DFT results

## low-density amorphous InGaZnO₄ (5.53 g/cm³), O atom (neighbours Zn at 1.88 Å (which has 3 O), Ga at 1.90 Å (4 O), Zn at 1.99 Å (4 O), In at 2.21 Å (6 O)), undefected host, quenched structure no. 5, broadening width 1 eV, energies corrected to reproduce the experimental peak in ZnO
LAK with a full core hole on r2SCAN geometries results
remark: not checked against measurements; a learned potential made the glass
O K-edge absorption cross section at the 1st of 4 peaks: 1.10 Mb
oxygen K-edge photoabsorption cross section at peak 2 of 4: 1.13 Mb
peak absorption cross section σ_peak at the oxygen K edge (3rd peak out of 4): 0.63 Mb
O K-edge absorption cross section at the 4th of 4 peaks: 0.35 Mb